First-principles data

## Gd$_{2}$Ni$_{2}$O$_{5}$ [No. 123]
r²SCAN+U results
bulk modulus K: 149 GPa